Calculations on ordered NiNb2S4Te1.5Se0.5 (P1, no. 1) with PET-OMat-S (machine-learned potential) (remark: doubtful: it includes the strain energy of another functional's geometry) yield a ΔH_mix relative to NiNb2S4Se2 (C2/m) and NiNb2S4Te2 (C2/m) of 0.674 meV atom⁻¹.